Computed values

| formula | symmetry | functional | result |
|---|---|---|---|
| KGdSe2 | R-3m, #166 | r2SCAN+rVV10 | E_form -2.02 eV atom⁻¹ |
| C26H48N2O4 | P-1, #2 | r2SCAN+rVV10 | volume 7.8 Å3/atom |
| Fr2GaF5 | P4/mmm, #123 | r2SCAN shifted to the HSE06 gap | lowest photon energy with direct absorption coefficient α_dir ≥ 1 μm⁻¹ 7.42 eV; calculated absorption onset energy minus bandgap 0.20 eV; lowest photon energy with direct absorption coefficient α_dir ≥ 10 μm⁻¹ 9.26 eV; coefficient of direct absorption for 589 nm light 0.00 per μm; ideal solar conversion efficiency of a 0.5 micron thick PV cell without phonon-assisted absorption 0.0 % |
| SrYPt2Ga2 | P-3m1, #164 | DFT-r2SCAN | absorption cross section per unit volume of a small sphere in water from 400 to 700 nm 29 μm²/μm³; absorption cross section per unit volume of a small sphere in water from 700 to 1350 nm 4.9 μm²/μm³ |
| NbP2Se8 | P-4n2, #118 | r2SCAN+rVV10 | E_form -0.33 eV atom⁻¹ |
| Ca2Zn6Ge3 | P-62m, #189 | DFT-r2SCAN | absorption cross section per unit volume of a small sphere in water from 400 to 700 nm 7.7 μm²/μm³; absorption cross section per unit volume of a small sphere in water from 700 to 1350 nm 4.3 μm²/μm³ |
| Sc3Os2Al | P4/mmm, #123 | DFT-r2SCAN | mean net atomic charge of Sc from Bader analysis 1.50 e; mean net atomic charge of Os from Bader analysis -1.83 e; mean net atomic charge of Al from Bader analysis -0.82 e |
| Ca2Pd3AuSi4 | P-4m2, #115 | DFT-r2SCAN | density of states at the Fermi level 0.45 per eV per atom |
| Pd17Se15 | Pm-3m | DFT-r2SCAN | PDOS(E_F) of palladium 4d orbitals per eV per atom of Pd 0.39; PDOS(E_F) of selenium 4p orbitals per eV per atom of Se 0.37 |
| NiPd4Zn3 | P4/mmm, #123 | DFT-r2SCAN | Ni local moment 0.71 μB |
| K2LiMgCl5 | Cmc21 | r2SCAN+rVV10 | hull distance 20 meV atom⁻¹; cohesive energy per atom 3.55 eV atom⁻¹; mass per unit volume 2.19 g/cm^3 |
| Y3Bi2S | P-3m1 | r2SCAN+rVV10 | single-crystal elastic constant C11 119 GPa; single-crystal elastic constant C12 35.3 GPa; single-crystal elastic constant C13 52.4 GPa; single-crystal elastic constant C33 112 GPa; single-crystal elastic constant C44 61.0 GPa; single-crystal elastic constant C14 18.9 GPa |
| C7H5BrO3 | P-1, #2 | r2SCAN+rVV10 | CBM effective mass 3.80 m0 |
| PdAu2F6 | P-1 | r2SCAN+rVV10 | first-order pressure coefficient of the electronic gap -38.0 meV/GPa; calculated ∂E_g/∂(ln V) 1.59 eV; calculated direct-gap volume deformation potential a_V 0.83 eV; bulk modulus under hydrostatic loading 41.9 GPa |
| MnPt3 | Cmmm, #65 | DFT-r2SCAN | number of electrons in occupied 3d states per Mn atom 5.5; band center ε_3d − E_F of occupied Mn states -3.19 eV; number of electrons in occupied 5d states per Pt atom 9.0; band center ε_5d − E_F of occupied Pt states -3.54 eV |
| Sc2RhCuAl4 | Amm2, #38 | DFT-r2SCAN | ε_2 at 0.5 eV excluding the intraband (Drude) term 46; ε_2 at 0.75 eV excluding the intraband (Drude) term 33; ε_2 at 1 eV excluding the intraband (Drude) term 33; ε_2 at 1.25 eV excluding the intraband (Drude) term 30; ε_2 at 1.5 eV excluding the intraband (Drude) term 30; ε_2 at 2 eV excluding the intraband (Drude) term 18 |